Task: estimate the HSE06 result for Au on Ga's site in zinc-blende GaP (F-43m) (charge -1, spin 1/2, about Cs symmetry, nucleus: P with 3 Ga at 2.31 to 2.35 Å and 1 Au at 2.40 Å, 3.85 Å from the atom with the most spin, mean of 2 alike) (remark: the isotropic part lacks core polarization).
Answer: ³¹P principal hyperfine coupling constant (smallest in magnitude) 24.8 MHz, intermediate-magnitude principal value of the ³¹P hyperfine tensor 26.6 MHz and ³¹P HFC A_zz (principal value of largest magnitude) 116 MHz